First-principles data

Formula; Symmetry; Functional; Result
orthorhombic Ir1 Pt1 Si2; Pmn21, No. 31; GGA-PBEsol; average DOS within approximately ±0.2 eV of the Fermi level 0.132 states/eV per atom
tetragonal Co1 Si2 V1 Zr1; I-4m2, No. 119; GGA-PBE; "average DOS within approximately ±0.2 eV of the Fermi level 0.693 states/eV per atom; electron spin polarization in an energy window around EF 6.79 %; largest atomic spin magnetic moment 0.869 μB"